DFT results

At the DFT (PBE) level, CaGeO6Sn2 (space group P4/mmm) shows an E_f of -1.53 eV per atom.
At the MACE-MPA-0 (machine-learned potential) level, MgO (space group R-3m) shows an E_f of -2.78 eV per atom. In the lab, MgO (Fm-3m) shows a formation enthalpy of -601.6 kJ/mol.
At the vdW-DF-C09 level, diiron phosphide (space group Pnma) (remark: doubtful: it includes the strain energy of another functional's geometry) shows an E_f of -0.52 eV per atom. Experimentally, Fe2P (P-62m) has a formation enthalpy of -160.2 kJ/mol (298 K).
According to LAK, CaLi9Co2 (space group P6/mmm) (remark: doubtful: it includes the strain energy of another functional's geometry) has an E_f of 0.26 eV per atom.